gas-phase ligand-exchange reaction WH(CH3)5 + SiH4 → WH2(CH3)4 + SiH3CH3 / PBE0-D3(BJ)//ωB97X-D3(BJ) (remark: not checked against measurements) / H(TS) − H(separated reactants) at 298 K on the singlet (S = 0) surface 21.9 kJ mol⁻¹
gas-phase protolysis TiCpCl3 + CH3OH → Ti(CH3O)Cl3 + CpH / r2SCAN-D4//ωB97X-D3(BJ) (remark: the same calculation in ωB97M-V missed its lab check on activation energies; part of the path wasn't followed, so the barrier may be higher) / H(TS) − H(separated reactants) at 298 K on the singlet (S = 0) surface 71.9 kJ mol⁻¹
gas-phase HF activation by Ru(CO)4 through oxidative addition to yield RuHF(CO)4 / PBE0-D3(BJ)//ωB97X-D3(BJ) (remark: the same calculation in ωB97M-V missed its lab check on activation energies) / H(TS) − H(separated reactants) at 298 K on the singlet (S = 0) surface 71.3 kJ mol⁻¹
gas-phase reaction IrCl3 + HCOOH → Ir(HCOO)Cl2 + HCl / PW6B95-D3(BJ)//ωB97X-D3(BJ) (remark: the same calculation in ωB97M-V missed its lab check on activation energies; strong spin-orbit coupling is left out) / ΔH‡(298 K) relative to separated reactants on the triplet surface -4.5 kJ mol⁻¹
gas-phase reaction Pt(CH2CHCH2)2 + CH3CH2OH → Pt(CH2CHCH2)(CH3CH2O) + CH3CHCH2 / r2SCAN-D4//ωB97X-D3(BJ) (remark: the same calculation in ωB97M-V missed its lab check on activation energies; the saddle lies below the separated products) / H(TS) − H(separated reactants) at 298 K on the singlet (S = 0) surface 34.9 kJ mol⁻¹
the gas-phase protolysis SiHCl(CH3)2 + HCl → SiHCl2CH3 + CH4 / PW6B95-D3(BJ)//ωB97X-D3(BJ) (remark: the same calculation in ωB97M-V missed its lab check on activation energies) / H(TS) − H(separated reactants) at 298 K on the singlet (S = 0) surface 145.5 kJ mol⁻¹
gas-phase abstraction reaction of B(CH3)3 with CH3 to give B(CH2)(CH3)2 and CH4 / PW6B95-D3(BJ)//ωB97X-D3(BJ) (remark: the same calculation in ωB97M-V missed its lab check on activation energies) / enthalpy barrier at 298 K with respect to the free reactants on the doublet potential energy surface 28.0 kJ mol⁻¹
gas-phase ligand-exchange reaction MoF6 + Ga(CH3)3 → Mo(CH3)F5 + Ga(CH3)2F / PW6B95-D3(BJ)//ωB97X-D3(BJ) (ωB97X-V for some structures) (remark: not checked against measurements) / H(TS) − H(separated reactants) at 298 K on the singlet (S = 0) surface 21.2 kJ mol⁻¹
the gas-phase protolysis SiHCl2OH + H2O → SiHCl(OH)2 + HCl / r2SCAN-D4//ωB97X-D3(BJ) (remark: the same calculation in ωB97M-V missed its lab check on activation energies; part of the path wasn't followed, so the barrier may be higher) / H(TS) − H(separated reactants) at 298 K on the singlet (S = 0) surface 43.4 kJ mol⁻¹
gas-phase reaction Rh(CH3O)F5 + CH3OH → Rh(CH3O)2F4 + HF / PW6B95-D3(BJ)//ωB97X-D3(BJ) (remark: the same calculation in ωB97M-V missed its lab check on activation energies; spin-contaminated; a ground state's spin is unsure) / ΔH‡ for the quartet channel at T = 298 K referenced to the isolated reactants -17.1 kJ mol⁻¹